Simulation summary

* CaF2-type NiSi$_{2}$, (001) biaxial strain, ε = +1%: GFN1-xTB (tight binding) lowest optical phonon at the zone centre (negative if imaginary) 169.1 cm⁻¹
* In3GaP2As2 (Cm): r²SCAN lattice constant a 13.83 Å, lattice constant b 4.168 Å, lattice constant c 7.218 Å, density 5.070 g/cm³, mean distance to the nearest neighbour 2.486 Å, β of the conventional cell 99.88 °
* Ca$_{4}$Cl$_{5}$P (C2/m, monoclinic), fixed Ca$_{4}$PBr$_{5}$ cell: GGA-PBEsol (remark: without LO-TO splitting) highest zone-center phonon 276 cm-1
* HKSZn (R$\bar{3}$m, rhombohedral): HSE volume 20.0 Å³/atom
* GeO$_{4}$Sn (I$\bar{4}$m2, tetragonal), -2.4% (001) biaxial strain, out-of-plane dimension fixed: GW (G0W0 from r2SCAN) calculated band gap 4.10 eV
* SnV3CGe3 (P3m1), on the lattice of SnSi3CGe3: PBEsol+SOC magnetic moment 0.30 μB/atom
* LaP$_{2}$Sc (P4/mmm, tetragonal): r²SCAN formation energy -1.57 eV/atom
* Pt$_{3}$WZn$_{2}$ (P4/mmm, tetragonal): GGA-PBEsol (remark: without LO-TO splitting) highest zone-center phonon 209 cm-1